{"formula": "Al1 In1 O7 Si2", "sg": "C2", "xc": "r2SCAN", "calculated E_g [eV]": 4.28}
{"formula": "As2 B1 Rb3", "sg": "C2/c", "case": "under 3 GPa", "xc": "GW (G₀W₀@PBEsol)", "calculated E_g [eV]": 2.78}
{"formula": "Ru1 Ta2", "sg": "P4/mmm", "xc": "MN15-L", "calculated E_g [eV]": 0.00}
{"formula": "S1 Te1 W1", "sg": "P-6m2", "xc": "HISS", "remark": "doubtful", "calculated E_g [eV]": 0.17}
{"formula": "Mo1 Ni1 Pt1 Ta1", "sg": "Pmmm", "xc": "LDA", "calculated E_g [eV]": 0.00}
{"formula": "Al2 Cu2 Pd1 Pt1 Ti2", "sg": "P-4m2", "xc": "HSE06", "calculated E_g [eV]": 0.00}
{"formula": "TiSnPtS6", "sg": "R3", "case": "at 6 GPa", "xc": "rev-vdW-DF2", "calculated E_g [eV]": 0.00}
{"formula": "F8 La1 Li5", "sg": "I-4m2", "xc": "optB88-vdW", "calculated E_g [eV]": 6.81}